crystal; case; theory; remark; ΔSBH for electrons (positive = increase in effective work function) [eV]
O interstitial in a TaN(001)/amorphous HfO2/TaN(001) stack; d = 1.9 Å from the electrode's outermost plane, interface 2, 8.0×10¹³ cm^-2; LAK; "one site in one model; includes a wider rearrangement of the stack; only its sign was checked against measurements"; -0.13
Mo(110)/m-HfO2(010)/Mo(110) stack with an interstitial O; 3.4 angstrom beneath interface no. 1 within the electrode, 9.4×10¹³ per square centimetre; LAK; "one site in one model; only its sign was checked against measurements"; 0.01
N site occupied by O in a stack of amorphous ZrO2 between two TiN(001) contacts; electrode termination layer at interface 1, number of Ti neighbours = 5, sheet density 8.6×10¹³/cm²; DFT-PBEsol; "one site in one model; the oxide holds a little charge at the Fermi level; only its sign was checked against measurements"; -0.04
interstitial Cl in a stack of orthorhombic Hf0.5Zr0.5O2 between TiN(111) electrodes with 5.6 more O per nm²; 1.5 Å from the electrode's outer plane at interface 1, 6.3×10¹³ per cm²; LAK; "one site in one model; the defect moves or rebonds away from this site; the oxide holds a little charge at the Fermi level; only its sign was checked against measurements"; -0.06